Computed values

PBEsol+DMFT run on tetragonal F2 Fe2 O1 Se2 Sr2 (I4/mmm), under 12 GPa pressure finished: largest lasting moment of a d shell in the paramagnet = 3.763 μB, largest instantaneous moment of a d shell = 3.798 μB
HSEsol run on rhombohedral ordered Sn0.25Ge0.75 (R-3m) finished: volume = 25.1 Å³/atom
HSE06+BSE run on zinc-blende beryllium selenide (F-43m) finished: refractive index at 589 nm with excitons = 2.608
r²SCAN+SOC run on full-Heusler LuPd2Sn, with the lattice vectors of ScPd2Sn finished: density of states within about 0.2 eV of the Fermi level = 0.398 states/eV per atom, mean Fermi velocity = 5.956 10⁵ m/s